Calculated properties

| Compound | Symmetry | System | Functional | Remark | Result | experimental value |
|---|---|---|---|---|---|---|
| KPdF3 | Pm-3m, no. 221 | - | r²SCAN | - | convex hull distance ΔE_hull 7 meV atom⁻¹; E_coh 3.64 eV/atom; theoretical density 4.34 g/cm^3 | KPdF3 (orthorhombic, GdFeO3 type, Pnma): density = 4.4 g/cm³ (calculated from X-ray cell) |
| MgCrN2 | P63/mmc, no. 194 | at 600 K | r²SCAN | - | phonon frequency below which 50% of the heat is carried 205 1/cm; phonon frequency below which 90% of the heat is carried 398 1/cm | - |
| Sr4GaTaO8 | Cmmm, no. 65 | conduction electrons | r2SCAN with spin–orbit coupling | - | maximum power factor per unit relaxation time (PF/τ) at 300 K 6.8 ×10¹⁰ W/(m K² s); maximum power factor per unit relaxation time (PF/τ) at 600 K 19 ×10¹⁰ W/(m K² s); maximum power factor per unit relaxation time (PF/τ) at 900 K 27 ×10¹⁰ W/(m K² s) | - |
| 9R-caesium nickel fluoride | - | - | r2SCAN+U | - | high-frequency edge of the phonon DOS 463 1/cm; zone-center wavenumber νLO of the highest longitudinal mode 460 1/cm; average phonon frequency ⟨ω⟩ 221 1/cm; Debye temperature from the mean phonon frequency 423 K; width of the widest forbidden frequency range between phonon bands 22 1/cm; zero-point energy 41.0 meV atom⁻¹ | - |
| Cu5O2(PO4)2 | P-1 | - | r²SCAN | without LO-TO splitting | ω_max(Γ) 1131 1/cm | - |
| 1T-tantalum carbosulfide | - | - | r2SCAN+rVV10 | - | dω_max/dP 4.9 cm-1/GPa; mode Grüneisen parameter of the highest-frequency phonon 0.46; minimum Grüneisen coefficient of vibrational modes with wavenumbers of at least 50 cm-1 0.26; K 57 GPa | - |
| ScSbS3 | P21/m | - | r2SCAN+rVV10 | - | dω_max/dP 3.7 cm-1/GPa; mode Grüneisen parameter of the highest-frequency phonon 0.35; minimum Grüneisen coefficient of vibrational modes with wavenumbers of at least 50 cm-1 0.0; K 32 GPa | - |
| Y4Te2SeS4 | C2/m, no. 12 | p-type carriers | HSE06 with spin–orbit coupling | - | maximum power factor per unit relaxation time (PF/τ) at 300 K 10 ×10¹⁰ W/(m K² s); maximum power factor per unit relaxation time (PF/τ) at 600 K 13 ×10¹⁰ W/(m K² s); maximum power factor per unit relaxation time (PF/τ) at 900 K 12 ×10¹⁰ W/(m K² s) | - |
| MgCdTe2 | Pm | - | r²SCAN | - | powder SHG coefficient 19.1 pm/V; max. d_SHG (all polarizations parallel) 29.4 pm/V; Miller's ratio 0.160 pm/V | - |
| NaLiNb2O4 | P-3m1, no. 164 | at 600 K | r²SCAN | - | cubic anharmonic force as a percentage of the harmonic force at classical thermal displacements 17; percent 4-phonon contribution to τ⁻¹ of heat-carrying phonons 18; coherence contribution to lattice thermal conductivity in percent 4 | - |
| MgHgZn2Se4 | I-42m | - | r2SCAN with spin–orbit coupling | - | undoped conductivity σ along lattice vector a divided by scattering time τ at 900 K 0.0010 ×10¹⁸ per Ω m s; undoped conductivity σ along lattice vector c divided by scattering time τ at 900 K 0.00093 ×10¹⁸ per Ω m s | - |
| CaNiSi2O6 clinopyroxene | - | at 600 K | r2SCAN+U | - | median mean free path (MFP) of heat-conducting phonons 9.6 nm; median phonon group velocity (heat-carrying modes) 3.8 km s⁻¹; median lifetime of heat-carrying phonons 2.4 ps | - |